Calculated properties

## BeCd₃O₄ in P2₁3, no. 198, nonmagnetic calculation
r2SCAN results
crystal density: 7.17 g cm⁻³
atomization energy per atom: 3.67 eV/atom

## HfGe₇Se₁₆ in P4̄, no. 81
r2SCAN+rVV10 results
crystal density: 4.90 g cm⁻³
formation energy with respect to competing phases: 63 meV per atom
atomization energy per atom: 3.66 eV/atom

## ZnSi₂N₂ in P3̄m1, no. 164
r2SCAN results
crystal density: 3.71 g cm⁻³
formation energy with respect to competing phases: 423 meV per atom
atomization energy per atom: 4.55 eV/atom

## AlCu₁₂ in Im3̄, no. 204
r2SCAN results
crystal density: 8.43 g cm⁻³
formation energy with respect to competing phases: 103 meV per atom
atomization energy per atom: 3.83 eV/atom
Fermi-level density of states: 0.37 per eV per atom

## Cs2MgS2 in Ibam
r2SCAN+rVV10 results
crystal density: 3.59 g cm⁻³
formation energy with respect to competing phases: -34 meV per atom
atomization energy per atom: 3.45 eV/atom

## SrCuAl3 in I4mm
r2SCAN results
crystal density: 3.81 g cm⁻³
formation energy with respect to competing phases: 21 meV per atom
atomization energy per atom: 3.59 eV/atom
Fermi-level density of states: 0.34 per eV per atom

## Ga13As5O32 in P-1
r2SCAN+rVV10 results
crystal density: 5.94 g cm⁻³
formation energy with respect to competing phases: 16 meV per atom
atomization energy per atom: 4.78 eV/atom

## copper(II) selenide in P3̄m1, no. 164, nonmagnetic calculation
r2SCAN results
crystal density: 6.01 g cm⁻³
atomization energy per atom: 3.41 eV/atom
Fermi-level density of states: 0.523 per eV per atom
lab value: CuSe (P63/mmc): cohesive energy = 603 kJ/mol (heats of formation); CuSe (klockmannite, P63/mmc): density = 6.122 g/cm³ (298 K, X-ray density)

## Li4Ba3Cu2Ge2SiS12 in C2
r2SCAN results
crystal density: 3.48 g cm⁻³
atomization energy per atom: 4.17 eV/atom

## MgFePd2 in I4/mmm
r2SCAN results
crystal density: 8.27 g cm⁻³
formation energy with respect to competing phases: 75 meV per atom
atomization energy per atom: 4.01 eV/atom
Fermi-level density of states: 0.54 per eV per atom

## Sn₂In₃Cu₃Pt₂Hf₅ in C2, no. 5
r2SCAN+rVV10 results
crystal density: 11.32 g cm⁻³
formation energy with respect to competing phases: 36 meV per atom
atomization energy per atom: 5.42 eV/atom

## Hf₂PdTe₂ in I4/mmm, no. 139
r2SCAN+rVV10 results
crystal density: 10.29 g cm⁻³
formation energy with respect to competing phases: 206 meV per atom
atomization energy per atom: 5.23 eV/atom
Fermi-level density of states: 0.60 per eV per atom

## half-Heusler SnPdHf
r2SCAN results
crystal density: 10.64 g cm⁻³
formation energy with respect to competing phases: -173 meV per atom
atomization energy per atom: 5.36 eV/atom

## InRb₂AsTe in Pbcm, no. 57
r2SCAN+rVV10 results
crystal density: 4.20 g cm⁻³
atomization energy per atom: 2.77 eV/atom

## TaHf₆ScGe₁₆ in P1, no. 1
r2SCAN results
crystal density: 9.64 g cm⁻³
formation energy with respect to competing phases: 30 meV per atom
atomization energy per atom: 5.12 eV/atom
Fermi-level density of states: 0.27 per eV per atom

## Pt₂OsSb₂As₂Te₂ in Pca2₁, no. 29
r2SCAN+rVV10 results
crystal density: 10.83 g cm⁻³
formation energy with respect to competing phases: 50 meV per atom
atomization energy per atom: 4.53 eV/atom

## BeMg₁₅O₁₆ in F4̄3m, no. 216
LDA results
crystal density: 3.62 g cm⁻³
formation energy with respect to competing phases: 653 meV per atom

## Sn₃GeO₈ in P2, no. 3
r2SCAN results
crystal density: 6.89 g cm⁻³
formation energy with respect to competing phases: 43 meV per atom
atomization energy per atom: 4.80 eV/atom

## Os₆Ti₇Li₅ in P4/mmm, no. 123
r2SCAN+rVV10 results
crystal density: 8.57 g cm⁻³
formation energy with respect to competing phases: 78 meV per atom
atomization energy per atom: 5.69 eV/atom
Fermi-level density of states: 0.30 per eV per atom

## Os₆Y₂Sr₂NaSi₆ in Amm2, no. 38
r2SCAN results
crystal density: 7.76 g cm⁻³
formation energy with respect to competing phases: 19 meV per atom
atomization energy per atom: 5.89 eV/atom
Fermi-level density of states: 0.43 per eV per atom

## Zn₇Fe₂₄Ti in Cm, no. 8
r2SCAN results
crystal density: 7.77 g cm⁻³
formation energy with respect to competing phases: 38 meV per atom
atomization energy per atom: 3.96 eV/atom
Fermi-level density of states: 0.62 per eV per atom

## RuCoTc₂ in Pmmn, no. 59
r2SCAN results
crystal density: 11.41 g cm⁻³
atomization energy per atom: 5.89 eV/atom
Fermi-level density of states: 0.576 per eV per atom

## Be₂Ta₂ZrC₄ in R3̄m, no. 166
r2SCAN results
crystal density: 9.46 g cm⁻³
formation energy with respect to competing phases: 41 meV per atom
atomization energy per atom: 7.24 eV/atom
Fermi-level density of states: 0.21 per eV per atom

## CsKSH₂Se in P2₁/m, no. 11
r2SCAN+rVV10 results
crystal density: 2.85 g cm⁻³
formation energy with respect to competing phases: 37 meV per atom
atomization energy per atom: 2.89 eV/atom